First-principles data

| Crystal | Symmetry | System | Theory | Remark | Result |
|---|---|---|---|---|---|
| Pt2MnSc | I4/mmm | (100) facet, thickness t = 6.1 Å | PBEsol+DMFT | - | calculated band gap 0.0 eV |
| Ba4N2HBr | R-3m | - | DFT-r2SCAN | - | volume 27 Å³ per atom |
| PdNa2H6 | Fm-3m | (111) facet, thickness t = 8.3 Å | DFT-HSE06 | - | ionization potential 6.4 eV |
| Pd3Ti5 | P4/mmm | - | r²SCAN+SOC | - | density of states within about 0.4 eV of the Fermi level 0.865 states/eV per atom |
| IrRu5Nb4 | P-1 | (001) facet, thickness t = 12.2 Å | r²SCAN+SOC | - | density of states within about 0.2 eV of the Fermi level 0.776 states/eV per atom |
| Cu2LuSi2 | I4/mmm | (100) facet, thickness t = 5.8 Å | DFT-HSE06 | - | work function 4.3 eV |
| Nb6Mg3O11 | P-3m1 | Br(O) center (next to 1 Mg and 3 Nb), 1 out of 22 | DFT-r2SCAN | - | substitution energy 4.2 eV |
| MnSeTe | P3m1 | - | rVV10 | - | lattice constant a 3.755 Å; lattice constant c 5.892 Å; density 6.036 g/cm³; mean distance to the nearest neighbour 2.592 Å; mean spacing of the layers 5.892 Å |
| CaLaCo4As4 | P4/mmm | (101) surface, 14.8 Å film | PET-OMat-S (machine-learned potential) | - | surface energy 0.9 J/m² |
| NbRb2Br4I2 | I4/mmm | - | DFT-PBEsol | doubtful: a missing or small moment may come from starting with too little spin, or none | density of states within about 0.4 eV of the Fermi level 0.725 states/eV per atom |
| InScS2 | P63/mmc | (11-20) facet, thickness t = 5.5 Å | AM05 | - | calculated smallest direct gap 1.130 eV |
| NaGaO2 | - | (010) film, about 7 Å thick, with Ag for the outermost Na | HISS | - | electron affinity 4.1 eV |
| Nb5Se4 | I4/m | Ce(Nb) center (12-fold site), 1 out of 15 | DFT-PBEsol | - | lattice constant a 9.913 Å; lattice constant c 3.422 Å; mean distance from the doped site to its 12 nearest neighbours 2.917 Å; change in volume per atom 1.688 % |
| Ga4RhIr2 | I4/mmm | - | DFT-HSE06 | - | density of states within about 0.4 eV of the Fermi level 0.322 states/eV per atom |
| Hf3Zr2TaN6 | P3m1 | neutral Hf-on-Zr antisite (site 2 of 2), 48-atom cell, from the pure elements | DFT-HSE06 | doubtful: it includes the strain energy of another functional's geometry | defect formation energy 0.1 eV |
| ordered Ge0.25Si0.75 | P-4m2 | Co(Si) center (site 3 of 4), 1 out of 24 | r²SCAN+rVV10 | - | net spin moment of the cell 1 μB; largest spin moment on one atom 0.955 μB |
| CuAuRh2Sc4 | R-3m | Pd(Cu) center, 1 out of 4 | DFT-PBEsol | - | density of states within about 0.4 eV of the Fermi level 0.631 states/eV per atom |
| SnAsSe3 | P63mc | ultrathin sheet, 2L | r²SCAN+D3(BJ) | - | work function 5.1 eV |
| Ga3MgBa | - | (100)-oriented film, approx. thickness 14 Å, Sn instead of the outermost Ga | DFT-PBEsol | - | density of states within about 0.2 eV of the Fermi level 0.394 states/eV per atom |
| BaAg2HfSe4 | I222 | - | PET-MAD-S 1.6 (machine-learned potential) | - | lowest optical phonon at the zone centre (negative if imaginary) 30.39 cm⁻¹ |
| YZr11 | P6/mmm | Hf substituting for Y, 1 in 4 | HSE12 | - | density of states within about 0.4 eV of the Fermi level 0.751 states/eV per atom |
| NbRbFr2Te4 | I-42m | - | PET-MAD-S 1.6 (machine-learned potential) | - | energy of formation -1.0 eV per atom |
| Au9Ga2Bi | P6/mmm | Si substituting for Ga, 1 in 6 | vdW-DF3-opt2 | doubtful: it includes the strain energy of another functional's geometry | substitution energy 0.7 eV |
| Nb2ZrC2 | Immm | (100) facet, thickness t = 6.4 Å | DFT-r2SCAN | - | mean distance to the nearest neighbour 2.131 Å; distance between the film's outermost nuclei 4.763 Å; shortest distance between two atoms 2.087 Å |